Calculated properties

[HSE06+SOC] Bi4Te3Se3 in R3m, electrons: S at carrier concentration 1e+18 cm⁻³ and T = 900 K = -17 uV/K, S at carrier concentration 1e+19 cm⁻³ and T = 900 K = -55 uV/K
[r²SCAN shifted to the HSE06 gap] Tc2BaF11 in I4/mcm: photovoltaic efficiency limit of a 0.5 μm film from direct optical transitions = 5.8 %
[r²SCAN+SOC] Au9Ag2Mn in P4/mmm: MAE per unit volume = 0.20 MJ/m³, magnetocrystalline anisotropy (MCA) = 0.26 meV per magnetic atom
[r²SCAN with HSE06 band edges] Sr2ZnWO6 in P21/c, W on Zn's site (remark: further charges may be stable; The perfect crystal gains by a distortion that a defect or a carrier set off in another calculation, so it is probably unstable at 0 K, and these numbers are for the undistorted form): E_ZPL (hole capture, initial charge +1) = 3.60 eV, dFC (hole capture, initial charge state +1) = 0.66 eV, average phonon energy for hole capture in charge state +1 = 64 meV, S (Huang–Rhys, lower bound) for h⁺ capture at q = +1 = 10.4, classical barrier for nonradiative hole capture in charge state +1 = 3.28 eV, PL band maximum ħω_max for radiative capture of a VBM hole in charge state +1 = 2.94 eV
[r²SCAN+SOC] Bi2Sb2Te3Se3 in R3m, holes in the valence band (remark: The undoped crystal's own electrons and holes change the coefficient by 10 μV/K or more up to 10¹⁹ per cm³ at 300 K, up to 10²⁰ at 600 K and up to 10²⁰ at 900 K, and the second set's often at heavier doping and lower temperature too. Those values hang on the gap, and on giving electrons and holes the same relaxation time. r2SCAN usually makes a gap too narrow. HSE06 gives these bands a gap of 0.06 eV): maximum power factor divided by relaxation time at room temperature = 13 ×10¹⁰ W/(m K² s), maximum power factor divided by relaxation time at 600 K = 21 ×10¹⁰ W/(m K² s), maximum power factor divided by relaxation time at 900 K = 28 ×10¹⁰ W/(m K² s)
[r²SCAN+SOC] LaCoZn2 in Cmcm: MAE per unit volume = 0.057 MJ/m³, magnetocrystalline anisotropy (MCA) = 0.026 meV per magnetic atom
[r²SCAN] amorphous Nb0.9Si0.1O2.45 on monolayer MoSe2 (remark: a learned potential made the glass; this method failed its lab check): density of the insulating layer = 3.742 g/cm³, optical dielectric constant of the insulator = 3.997
[HSE] Na5PoO6 in C2/m: computed E_gap = 0.3 eV
[r²SCAN] Hf2TiIrAu2Al3 in Amm2, 193Ir Mössbauer spectrum: quadrupole splitting (QS) at the Ir site = -2.19 mm/s, electric field gradient (EFG) Vzz at iridium nuclei = -14.1 ×10²¹ V/m², ηQ(Ir) = 0.21
[r²SCAN] AuMgCa in P4/nmm: electric field gradient (EFG) Vzz at gold nuclei = -4.75 ×10²¹ V/m²
[r²SCAN] LaFeNiSi2 in I-4m2: ΘCW = 27 K
[GGA-PBEsol] NiPt3 in P4/mmm: minority-spin electron-phonon coupling constant λ = 0.34, minority-spin transport electron-phonon coupling constant = 0.37